First-principles data

Within DFT (r2SCAN), Ge3SiC4 (space group No. 6) is found to have a lowest optical phonon frequency at Γ (imaginary shown as negative) of 116.1 cm^-1.

LaSc2NS2 (space group No. 164) was studied in hybrid DFT (HSE06), where its incompressibility equals 118 GPa.

Within AM05, the V-Ta-Ir compound V5TaIr2 (space group No. 115) (remark: doubtful: it includes the strain energy of another functional's geometry) is found to have a formation energy per atom of -0.46 eV/atom.

Pb2Zn3S2Se3 (space group No. 160) was studied in r2SCAN50, where its calculated band gap equals 3.35 eV.

Cu2NbAs2 (copper niobium arsenide) (space group No. 164) was studied in WC (remark: without LO-TO splitting), where its highest phonon wavenumber at q = 0 (without LO–TO splitting) equals 231 cm^-1.

Within HSE12, HgIn4Sb4S (space group R3m) is found to have a volume of 33.2 A^3/atom.

Within hybrid DFT (HSE06), PbIn4P4Se (space group No. 160) is found to have a calculated direct band gap of 1.161 eV.

AlB2N3 (space group No. 44) (+2% biaxial strain in the (010) plane) was studied in DFT (r2SCAN), where its energy difference ΔE with respect to the unstrained lattice equals 11.68 meV per atom and its average in-plane stress (tensile positive) equals 13.03 GPa.